First-principles data

At the PBE0-D4//rev-vdW-DF2 level, solid In(py)Br3 (molecular crystal, space group Pbca, 8 formula units per primitive cell) (remark: the same calculation in rev-vdW-DF2 missed its lab check on differences between like compounds; the crystal's structure is less sure, from a coarse mesh) shows a static sublimation energy without vibrational contributions of 121.3 kJ/mol, a ΔH_sub(298 K) of 115.9 kJ/mol and a change in D4 dispersion energy on sublimation (static, gas minus crystal) of 98.5 kJ/mol.

At the r2SCAN+rVV10 level, the reaction Hf(NMe2)4 → C8H23HfN4* + H* (by C-H scission; Hf(NMe2)4 = tetrakis(dimethylamido)hafnium) at a full inhibitor layer of iodoethane (bound by EtI → C2H5* + I*; 2.7 per nm²), less one molecule per cell, on clean (111) surface of copper (1.48 nm² surface unit cell) (remark: an unconfirmed saddle) shows a d(C–H) of the reacting pair at the TS of 1.77 Å, a d(H–Cu) of the reacting pair at the TS of 1.97 Å and a d(C–Cu) of the reacting pair at the TS of 2.87 Å.

According to a collision-limit estimate on CCSD(T)//PBE0-D3(BJ), the gas-phase reaction [GeBr2]2 → 2 GeBr2 (remark: not checked against measurements) has an upper limit of log10 k∞ (k∞ in s⁻¹) at 200 °C of 10.1, an upper limit of log10 k∞ (k∞ in s⁻¹) at 300 °C of 11.6 and an upper limit of log10 k∞ (k∞ in s⁻¹) at 400 °C of 12.7.

At the HSE06 hybrid DFT level, an O atom (bonded to 1 Si at 1.64 Å and 2 In at 2.07 to 2.15 Å; at the interface) in a stack of a-SiO₂-coated a-InGaZnO₄ (remark: one small model of the interface) shows a ground-state IAO charge of O of -0.88 e.

At the HSE06 on r2SCAN geometries (VASP) level, Ge substituting for Sb at an intrinsic stacking fault (ISF) on (111) in InSb (space group F4̄3m, cubic) (in the q = -1 charge state) (remark: not checked against measurements; uncertain by about 0.005 eV from the potential step across the fault) shows a dopant segregation energy at the site closest to the fault plane, taken from the side of the polar fault with the lower dopant energy, negative values meaning segregation is favored of 0.033 eV and a minimum segregation energy over sites near the planar fault, for the side of the polar fault on which the defect has the lower energy, negative if bound to the fault of 0.009 eV.

At the ωB97M-V without VV10//ωB97X-D3(BJ) level, gaseous GeF(OH) (name: fluoro(hydroxo)germanium) shows a net dipole moment of 0.90 D.

At the r2SCAN+rVV10//rev-vdW-DF2 level, NiO(tmeda) adsorbed on Ni(111) (tmeda: tetramethylethylenediamine) (remark: the same calculation in rev-vdW-DF2 missed its lab check) shows a formation energy referenced to solid Ni and gas-phase CH₄, NH₃, H₂O and H₂ of 4.67 eV.

According to r2SCAN meta-GGA, an O atom (bonded to 2 In and 1 Ga at 1.81 to 2.17 Å) in amorphous indium gallium zinc oxide with an atomic ratio of In:Ga:Zn = 3:1:1 (melt-quench model no. 4, without defects) (remark: such values missed their lab check; a learned potential made the glass; the sign means little, as η is near 1) has a C_Q(¹⁷O) of 3.88 MHz and an EFG asymmetry parameter η of 0.90.

According to binary-encounter-Bethe (BEB) theory on Hartree-Fock orbitals with an ωB97M-V threshold, gaseous SiI4 (name: silicon tetraiodide) (remark: not checked against measurements) has a total EI cross section (10 eV) of 0.341 Å², a total EI cross section (12 eV) of 2.50 Å², a total EI cross section (15 eV) of 7.00 Å², a total EI cross section (20 eV) of 13.2 Å², a total EI cross section (30 eV) of 19.8 Å² and a total EI cross section (50 eV) of 23.3 Å².

At the r2SCAN meta-GGA level, N on O's site in MgO (space group Fm-3m) shows a Bader charge on N for defect charge state q = +2 of -1.03 e, a Bader charge on N for defect charge state q = +1 of -1.24 e, a Bader charge on N for defect charge state q = 0 of -1.79 e and a Bader charge on N for defect charge state q = -1 of -2.44 e.

At the RPBE + defect scattering theory level, Cᵢ in ScAl₂ (space group Fd3̄m, cubic) (remark: not checked against measurements) shows a residual resistivity per atomic percent in the dilute limit of 21.8 μΩ cm per at.%.

According to transition-state theory on ωB97M-V//r2SCAN+rVV10, the reaction H* + H* → H2(g) (recombinative desorption) at neighbouring atoms of two dimers in one row (Si-H and Si-H) on hydrogen-passivated silicon (001) 2×1 surface with one Sn neighbour in the top layer, at the nearest equivalent site not bonded to the reaction site (surface cell area 2.36 nm²) (remark: r2SCAN+rVV10 missed its lab check on barriers) has a log10 of k in 1/s for the activated step at a temperature of 400 °C of -6.7, a log10 of k in 1/s for the activated step at a temperature of 600 °C of -1.9, a log10 of k in 1/s for the activated step at a temperature of 800 °C of 1.1 and a log10 of k in 1/s for the activated step at a temperature of 1000 °C of 3.2.